Simulation summary

Ti<sub>2</sub>Si<sub>3</sub>C<sub>5</sub> (space group No. 119) by LDA (remark: doubtful: the gap is so narrow that the bands may be inverted) -> electron effective mass m* 0.40 m0
TiGeO<sub>4</sub> (space group No. 65) by PBEsol -> polycrystalline shear modulus in the Voigt-Reuss-Hill approximation 121.7 GPa, VRH Young's modulus 309.7 GPa, VRH Poisson's ratio 0.272, longitudinal wave speed c<sub>L</sub> in a polycrystal 8.697 km/s, isotropic aggregate V<sub>S</sub> 4.864 km/s
MgCd2Zn3S6 (space group P3m1) by r2SCAN -> lowest q = 0 optical phonon frequency ν<sub>opt</sub> (minus sign if imaginary) 31.23 cm^-1, mean κ<sub>lat</sub> (T = 300 K) 8.684 W m⁻¹ K⁻¹, phonon thermal conductivity perpendicular to the c-axis at 300 K 10.06 W m⁻¹ K⁻¹, lattice thermal conductivity (κ<sub>xx</sub> + κ<sub>yy</sub> + κ<sub>zz</sub>)/3 at 300 K with one isotope per element 9.025 W m⁻¹ K⁻¹
CoPt<sub>3</sub>Al<sub>4</sub> (space group No. 146) by PBEsol -> incompressibility 194 GPa